DFT results

## bare α-Al2O3(0001), recoil ejection of Al from the surface, kick along the outward normal to the Al atom, which has 3 Al-O bonds to the surface and is outermost, 1.37 nm² cell at 0 K, one trajectory after a recoil of 16.96 eV
r2SCAN molecular dynamics results
outward normal displacement of Al at t = 4.94 fs: 0.54 angstrom
outward normal displacement of Al at t = 10.31 fs: 1.07 angstrom
outward normal displacement of Al at t = 15.52 fs: 1.52 angstrom
outward normal displacement of Al at t = 23.02 fs: 2.05 angstrom
outward normal displacement of Al at t = 31.72 fs: 2.58 angstrom
outward normal displacement of Al at t = 40.14 fs: 3.02 angstrom